First-principles data

(SCl2)(POCl3) (P21/m, no. 11) / r2SCAN+rVV10 / atomic volume 25 Å3/atom
Lu6MnPb2 (P-62m, no. 189) / DFT-r2SCAN / atomic volume 27 Å3/atom